Calculated properties

Task: estimate the r2SCAN result for Mg-doped wurtzite ZnO with Mg on 33.3% of cation sites ((0001) film, +3% epitaxial strain, one Zn32Mg16O48 SQS supercell, single-domain state) (remark: the same calculation in r2SCAN+rVV10 missed its lab check).
Answer: d33,f along the film normal 17.38 pm/V